DFT results

formula & space group & system & functional & remark & result \\
\hline
Mo(C6H6)2 adsorbed on Mo(110) precovered with 4.6 O per nm² & - & 1.75 nm² cell & rev-vdW-DF2 & this method missed its lab check on clean surfaces & energy of adsorption (negative = exothermic) -1.87 eV; shift in adsorption energy vs. the clean surface (positive if weaker) 0.15 eV \\
bcc Ta(110) / bcc Mo(110) junction & - & listed bottom to top, strain ≤ 2.4%, close-packed rows parallel & RPBE & the same calculation in r2SCAN missed its lab check; an idealized interface & work of adhesion between the lower Ta and the upper Mo 5.28 J m⁻² \\
hydrolysis of GeH2(SiH3)–SiH3 (a cluster mimicking SiGe) at the Ge–Si bond promoted by NH3(aq) & - & 1 M etchant, +3 explicit H2O, direct reaction, no adduct formed & LC-ωPBE-D3(BJ)/SMD//B3LYP-D4 & this method missed its lab check; no saddle was found, so a constrained structure stands in for it & TS1 Gibbs energy at 25 °C referenced to the separated reactants (germanium–oxygen bond formation, germanium–silicon bond cleavage and hydrogen transfer) 162.6 kJ mol⁻¹ \\
the reaction Ru(C6H6)(chd)(g) + Al(CH3)3(g) + 3/14 H2(g) → RuAl(s) + chd(g) + 8/7 C6H6(g) + 15/7 CH4(g) & - & chd: 1,3-cyclohexadiene & ωB97M-V with measured sublimation enthalpies and rev-vdW-DF2's formation energy of the solid & this method missed its lab check & enthalpy change of the reaction at 298 K -3.28 eV \\
near-interfacial V_O defect with one S atom added, a-SiO2 on a-InGaZnO4 & - & a-InGaZnO4 side of interface 1, d = 1.3 Å & HISS & one site in one model; includes a wider rearrangement of the stack; not checked against measurements & Eb(S) at constant q = +1 (vs. free S atom, Eb > 0 means bound) 3.11 eV \\
monoclinic hafnium oxide & P21/c, No. 14 & S replacing O (S_O), 3-fold Hf-coordinated O site, mean distance 2.08 Å, total magnetic moment 0 μB for q = +4 and 1 μB for q = +3, metastable configuration for q = +3 & hybrid DFT (HSE06) & it has rearranged away from the named sites; the same atoms are lower as another defect; one charge is never the lowest (negative U); the host also self-traps holes; such barriers missed their lab check, and real ones can be far lower & classical hole capture barrier at charge +3 from the configuration coordinate diagram 0.06 eV; Eb (Marcus), hole capture, q = +3 0.00 eV \\
Si0.5Ge0.5(100)-(2×1), with one F on each dimer atom & - & etch step (*Ge)(*Si)SiF2 → the surface without it + SiF2(g) (SiF2 leaving; once the site has reacted with 1 F2), at a site where one Si atom starts bonded to F at 1.59, F at 1.59, Si at 2.34, Ge at 2.38 Å, 1.22 nm² cell & RPBE//r2SCAN+rVV10 & r2SCAN+rVV10 missed its lab check on desorption; one random arrangement of the alloy & reaction energy including product desorption 1.84 eV \\
H_O defect, a single H in place of O, in a-InGaZnO4 & - & - & hybrid DFT (HSE06) & a learned potential made the glass; not checked against measurements & standard deviation among sites of the energy per H to fill the vacancy from gaseous H2, empty vacancy at q = 0, filled vacancy at q = +1, Fermi level at the conduction band edge 0.36 eV; standard deviation among sites of the energy per H to fill the vacancy from gaseous H2, empty vacancy at q = +2, filled vacancy at q = +1, Fermi level at the conduction band edge 0.43 eV \\
amorphous TiO2 surface bearing 4.1 OH groups per nm² & - & reaction Ru(dmbd)(CO)3 → Ru(dmbd)(CO)2* + CO (Ru(dmbd)(CO)3 = tricarbonyl(2,3-dimethylbutadiene)ruthenium), surface cell area 1.46 nm², p = 10 Pa & transition-state theory on optB88-vdW//r2SCAN+rVV10 & r2SCAN+rVV10 missed its lab check on sticking probabilities; one patch of a glass that a learned potential made; with estimated vibrations & Arrhenius parameter Ea for the rate constant from the adsorbed state at 250 °C 1.70 eV; log10 of the forward rate constant from the adsorbed state (s⁻¹) at 250 °C -3.1; log10 of the rate constant of the reverse reaction in s⁻¹ at 250 °C 8.8; lg of the reactive collision probability at the surface at 250 °C -11.2 \\
clean Si(100)-p(2×2) surface with asymmetric dimers & - & surface Si atom (bonded to 3 Si, and to N of the adsorbate; 0.3 Å below the adsorbate-free surface's top heavy atom) beside intact adsorbed SiH3(NMe2), adsorption density 0.85 nm⁻² & r2SCAN ΔSCF on r2SCAN+rVV10 geometries & its lab check passed, but had no case like this; at best metastable, as a reacted form is lower & Si 2p3/2 core-level binding energy (CLBE, from the surface's pre-adsorption vacuum level, aligned to one measured peak) 104.97 eV; XPS chemical shift of Si 2p3/2 from the substrate component 0.72 eV; Si 2p3/2 initial-state shift vs. the substrate line 0.62 eV; ΔBE_final(Si 2p3/2) vs. substrate peak 0.10 eV \\
Al-doped t-HfO2 (P42/nmc, 6.25% cation substitution, 1.56% of O sites vacant for charge compensation, dopants filling successive cation planes normal to the polar-phase c axis) & - & Hf30Al2O63 periodic cell, no epitaxial constraint, relaxed lattice & r2SCAN+rVV10 & the tetragonal cell is distorted, and is tetragonal only on average & V per cation 32.89 Å³ \\
H2S adsorbate on the clean (111) surface of gold & - & adsorbed without dissociation, 0.86/nm² & r2SCAN+rVV10 & the real surface's reconstruction is left out & slab deformation energy 0.02 eV; adsorbate preparation energy 0.00 eV; interaction energy (E_int) of the distorted fragments, adsorbate and surface -0.54 eV; E_ads,nl (nonlocal dispersion part of the adsorption energy) -0.21 eV; ZPE change on adsorption 0.05 eV; ω_max of the adsorbate (harmonic) 2664 cm^-1 \\
the gas-phase reaction SnMe2(OMe)2 → SnMe(OMe)2 + Me & - & - & PBE0-D3(BJ) & - & enthalpy of bond dissociation at 298 K 274.0 kJ mol⁻¹; reaction entropy at a temperature of 298 K and a pressure of 1 bar 163 J/(mol K) \\
gas-phase protolysis Ni(CH2CHCH2)Cp + HCOOH → Ni(HCOO)Cp + CH3CHCH2 & - & - & r2SCAN-D4//ωB97X-D3(BJ) & the same calculation in ωB97M-V missed its lab check on activation energies; spin-contaminated; part of the path wasn't followed, so the barrier may be higher & 298 K activation enthalpy for the singlet channel measured from the separated-reactant asymptote 48.5 kJ mol⁻¹ \\
amorphous In-Ga-Zn-O (In:Ga:Zn = 1:1:2) & - & Zn atom (bonded to 5 O; 3.58 Å from the defect) at an O vacancy (charge 0; the missing O was bonded to 2 In and 2 Zn; nearest metals Zn at 1.7 Å, In at 1.7 Å, In at 2.3 Å, Zn at 3.0 Å and Ga at 3.5 Å) & HSE06 on r2SCAN geometries & such values missed their lab check; a learned potential made the glass; the structure isn't a minimum in HSE06 & QCC C_Q for Zn-67 -29.3 MHz \\
boron ingress at the (111) face of rhodium & - & 1.8 B atoms/nm², from the lowest-energy site within 2.15 Å below the surface to the lowest-energy site at a depth of 2.15–4.3 Å & r2SCAN+rVV10 on rescaled rev-vdW-DF2 geometries & not checked against measurements; the slab may have a lower magnetic state & overall energy barrier without zero-point correction 3.08 eV \\
8-cation-layer α-Al2O3(01-12) slab (corundum, R-3c) in vacuum & - & indices for (a, b, c) = (4.8, 4.8, 13.0) Å, 3 H2O(ads) per 24 Å² on each side & r2SCAN on r2SCAN+rVV10 geometries & not checked against measurements & E − E(bulk R-3c corundum + free H2O) at 0 K -120.4 meV per cation \\
gas-phase reaction TiCpMe3 → TiCpMe2 + Me & - & - & a collision-limit estimate on PBE0-D3(BJ) & not checked against measurements & common logarithm of an upper bound on the high-pressure-limit rate constant in s⁻¹ at 200 °C -6.7; common logarithm of an upper bound on the high-pressure-limit rate constant in s⁻¹ at 300 °C -2.5; common logarithm of an upper bound on the high-pressure-limit rate constant in s⁻¹ at 400 °C 0.5 \\
gas-phase reaction SiF(CH3)3 → SiF(CH3)2 + CH3 & - & - & RPBE//PBE0-D3(BJ) & not checked against measurements & 298 K enthalpy of reaction 348.1 kJ mol⁻¹ \\
ruthenium (Ru) & P63/mmc, No. 194 & freestanding nanowire (growth direction [0001], diameter 0.8 nm), 16-atom repeat unit, axial transport at 300 K & RPBE on rescaled r2SCAN geometries & not checked against measurements & ballistic Landauer conductance 4.68 G₀; specific ballistic conductance Gb/A 0.699 ×10¹⁵ S/m²; specific ballistic conductance (G/A) divided by its bulk value 0.424; fraction of bulk conductivity at the same constant scattering time 0.125; percentage of ballistic conductance from the spin channel that dominates transport 50 % \\
CH3CCH on CsCl-structured RuSi(110), mixed Ru/Si termination & - & - & detailed balance with unit sticking on r2SCAN+rVV10//rev-vdW-DF2 & the same calculation in rev-vdW-DF2 missed its lab check on binding energies & log10(kd/s⁻¹) for desorption at 200 °C -1.9; log10(kd/s⁻¹) for desorption at 300 °C 1.5; log10(kd/s⁻¹) for desorption at 400 °C 3.8 \\
H_i in amorphous Ga2O3 & - & charge state q = +1, hydroxyl with r(O–Ga) = 1.87, 1.98 Å and r(H···O) = 2.06 Å to the next O & DFT (r2SCAN) & a learned potential made the glass; this method's wavenumbers just missed their lab check & harmonic O–H stretch wavenumber 3712 cm^-1; length of the O–H bond 0.967 Å; Bader charge of the hydrogen atom 0.60 e \\
O vacancy near the interface of monoclinic HfO2(001) on amorphous SiO2 & - & 0.6 Å from interface 1 in a-SiO2, coordinated by 1 Hf and 1 Si & hybrid DFT (HSE06) & one site in one model & net spin magnetic moment in charge state -2 0.00 Bohr magnetons; shortest interatomic distance across the vacant site, Si-Hf, for charge state q = -2 2.90 Å \\
amorphous Ga-Zn oxide (Ga:Zn = 1:5) & - & O atom (neighbours Ga at 1.82 Å (which has 4 O), Ga at 1.92 Å (4 O), Zn at 2.08 Å (4 O), Zn at 2.30 Å (3 O); 2.85 Å from the defect) at interstitial H (charge -1; as H on metal; nearest metals Zn at 1.6 Å, Zn at 2.7 Å, Zn at 2.8 Å, Zn at 3.0 Å and Zn at 3.2 Å) & DFT (r2SCAN) & not checked against measurements; a learned potential made the glass; usually not the lowest form at this charge; includes a lasting rearrangement of the glass; without the cell's charged background, about 0.2 eV higher per unit of positive charge; with the core hole its sign may differ & ΔEB(O 1s, initial state) with respect to the pristine-film O average 0.74 eV; initial-state oxygen 1s core-electron binding energy minus that of the same atom without the defect -0.39 eV \\